Calculated properties

reaction Si(SiH₃)₂(OH)-SiH₃ + F⁻ (Si-Si cleavage, aqueous, Si cluster model), 3 further explicit waters, etchant at 1 mol/L, associative path; r2SCAN-D4/SMD//B3LYP-D4 (remark: this method missed its lab check); Gibbs free energy of activation ΔG‡ at 25 °C for the greatest climb from the reactants or any previously reached minimum 71.6 kJ/mol; log₁₀(k_TST/s⁻¹) per bond (25 °C, [etchant] = 1 M) 0.3
HF-mediated Sc–O bond scission in the Sc₂O₃ model cluster Sc(OH)₂(H₂O)-OSc(OH)₂(H₂O) in water, 3 further explicit waters, etchant at 1 mol/L, an alternative to the lowest path found, a path on which the metal first binds the new group; LC-ωPBE-D3(BJ)/SMD//B3LYP-D4 (remark: this method missed its lab check; the metal has fewer neighbors than in many solids, so may react far more easily than its film; the metal may hold too few waters; ωB97M-V's barriers on metals are below measured ones; forms with a further bridge, which can be much lower, were left out); Gibbs free energy of activation ΔG‡ at 25 °C for the greatest climb from the reactants or any previously reached minimum 51.7 kJ/mol
Si–O bond cleavage in Si(OSiH₃)(OH)₂-OSiH₃ (a cluster model of SiO₂) by aqueous F⁻ in the presence of NH₄⁺, 3 further explicit waters, etchant at 1 mol/L, its parts already together, an alternative to the lowest path found, associative path; LC-ωPBE-D3(BJ)/SMD//B3LYP-D4 (remark: this method missed its lab check); Gibbs free energy of activation ΔG‡ at 25 °C for the greatest climb from the reactants or any previously reached minimum 76.6 kJ/mol
rupture of the silicon–oxygen bond of the low-k organosilicate model compound Si(OSiH₃)(CH₃)₂-OSiH₃ by the F⁻ anion in an aqueous medium, 3 further explicit waters, etchant at 1 mol/L, direct path with no adduct; PBE0-D3(BJ)/SMD//B3LYP-D4 (remark: this method missed its lab check; a lower path may exist); Gibbs free energy of activation ΔG‡ at 25 °C for the greatest climb from the reactants or any previously reached minimum 125.4 kJ/mol; log₁₀(k_TST/s⁻¹) per bond (25 °C, [etchant] = 1 M) -9.2
reaction of Si(OH)₂F-OH with HF in water that breaks the Si-O bond, 3 further explicit waters, etchant at 1 mol/L, an alternative to the lowest path found, associative path; r2SCAN-D4/SMD//B3LYP-D4 (remark: this method missed its lab check); Gibbs free energy of activation ΔG‡ at 25 °C for the greatest climb from the reactants or any previously reached minimum 37.4 kJ/mol
cleavage of the Si–Ge bond by aqueous HF₂⁻ in the SiF₃-GeH₃ cluster model of SiGe, 3 further explicit waters, etchant at 1 mol/L, associative path; ωB97M-V/C-PCM//B3LYP-D4 (remark: this method missed its lab check; ωB97M-V's barriers for Ge and SiGe are far above those from measured etch rates); Gibbs free energy of activation ΔG‡ at 25 °C for the greatest climb from the reactants or any previously reached minimum 45.6 kJ/mol; log₁₀(k_TST/s⁻¹) per bond (25 °C, [etchant] = 1 M) 4.8
Si-O bond-breaking step in wet etching of low-k SiCOH (modeled by the Si(CH₃)₂(OH)-OH cluster) by HF in water, 3 further explicit waters, etchant at 1 mol/L, associative path; PBE0-D3(BJ)/SMD//B3LYP-D4 (remark: this method missed its lab check); Gibbs free energy of activation ΔG‡ at 25 °C for the greatest climb from the reactants or any previously reached minimum 86.7 kJ/mol; log₁₀(k_TST/s⁻¹) per bond (25 °C, [etchant] = 1 M) -2.4
Si–H bond cleavage in SiH₂(SiH₃)-H (Si cluster model) by H2O in aqueous solution, 3 further explicit waters, in pure water, direct path with no adduct; r2SCAN-D4/SMD//B3LYP-D4 (remark: this method missed its lab check); Gibbs free energy of activation ΔG‡ at 25 °C for the greatest climb from the reactants or any previously reached minimum 111.9 kJ/mol; log10 of the reaction rate per bond in 1/s from the Eyring equation for pure water at 25 °C -6.8
the aqueous cleavage of the Si-N bond of SiF3-NHSiH3 (a cluster model of silicon nitride) by HF2⁻, 3 further explicit waters, etchant at 1 mol/L, associative path; r2SCAN-D4/SMD//B3LYP-D4 (remark: this method missed its lab check; ωB97M-V's Si-N barriers are far below those from measured etch rates); Gibbs free energy barrier at 25 °C (largest rise from the reactants or any preceding minimum, including off-path minima) 28.5 kJ/mol; log₁₀(k_TST/s⁻¹) per bond (25 °C, [etchant] = 1 M) 7.8
Si(OH)₂-Si + H₂O₂ reaction (aqueous Si-Si oxidation, Si(100) modeled as an edge of the H-terminated Si10 cage), 3 further explicit waters, etchant at 1 mol/L, multistep oxidation; LC-ωPBE-D3(BJ)/SMD//B3LYP-D4 (remark: this method missed its lab check); Gibbs free energy of activation ΔG‡ at 25 °C for the greatest climb from the reactants or any previously reached minimum 98.5 kJ/mol; log₁₀(k_TST/s⁻¹) per bond (25 °C, [etchant] = 1 M) -4.5
breaking of the Si–O bond in the SiO₂ model compound Si(OH)₂F-OSi(OH)₃ by ethanoic acid under aqueous conditions, 3 further explicit waters, etchant at 1 mol/L, associative path; PBE0-D3(BJ)/SMD//B3LYP-D4 (remark: this method missed its lab check); Gibbs free energy of activation ΔG‡ at 25 °C for the greatest climb from the reactants or any previously reached minimum 77.5 kJ/mol; log₁₀(k_TST/s⁻¹) per bond (25 °C, [etchant] = 1 M) -0.8
cleavage of the Si–O bond by aqueous OH⁻ in the Si(OH)F₂-OSiH₃ cluster model of SiO₂, 3 further explicit waters, etchant at 1 mol/L, associative path; PBE0-D3(BJ)/SMD//B3LYP-D4 (remark: this method missed its lab check); Gibbs free energy of activation ΔG‡ at 25 °C for the greatest climb from the reactants or any previously reached minimum 55.2 kJ/mol; log₁₀(k_TST/s⁻¹) per bond (25 °C, [etchant] = 1 M) 3.1